Compound; Space group; Case; Method; Remark; Result; experiment
ScAlN2; -; (001) film, about 8 Å thick ({100} on the underlying cubic axes), with Ga for the outermost Sc; optB86b-vdW; -; E_vac − E_CBM 4.4 eV; -
YSeF; P4/nmm; neutral F vacancy, 24-atom cell; MS-B86bl; -; "cell spin magnetic moment 1 μ_B; largest atomic spin magnetic moment 0.112 μ_B"; -
SbP; No. 2; -; r²SCAN-L; -; "average DOS within approximately ±0.2 eV of the Fermi level 0.177 states/eV per atom; Fermi velocity averaged over the Fermi surface 9.538 10⁵ m/s"; -
CsBC4N4; No. 15; cadmium atom occupying a boron lattice site (Cd_{B}), 1 out of 4; PET-OMat-S (machine-learned potential); -; substitution energy 3.1 eV; -
In5PtY3; No. 189; -; hybrid DFT (HSE06); doubtful: it includes the strain energy of another functional's geometry; E_f -0.8 eV per atom; -
Ga2BN3; Amm2; -; GLLB-SC; -; electron effective mass 0.39 m₀; -
Mg2Si; No. 189; -; DFT (r2SCAN); -; "unit-cell parameter a 7.025 Å; c 4.098 Å; D_calc 2.182 g/cm^3; mean nearest-neighbor separation 2.730 Å; shortest interatomic distance 2.656 Å"; Mg2Si (Fm-3m): density = 1.94 g/cm³ (300 K)
Na2ZrSe3; C2/m; (010) surface, 17.9 Å film; hybrid DFT (HSE06); -; IP 6.2 eV; -
IrV2Ti; No. 216; niobium atom occupying a vanadium lattice site (Nb_{V}) (next to 4 Ti and 4 V), 1 out of 16; r²SCAN+rVV10; -; average DOS within approximately ±0.4 eV of the Fermi level 0.803 states/eV per atom; -
Sn5Nb; No. 51; vanadium atom occupying a niobium lattice site, 1 out of 4; HISS; -; average DOS within approximately ±0.4 eV of the Fermi level 0.359 states/eV per atom; -
PbNiK2N6O12; No. 202; -; PBEsol+DMFT; -; "largest persistent d-electron local moment in the paramagnet 1.705 μ_B; max. instantaneous d moment 1.807 μ_B"; -
Au6Pd; No. 123; -; HSE12s; -; average DOS within approximately ±0.4 eV of the Fermi level 0.222 states/eV per atom; -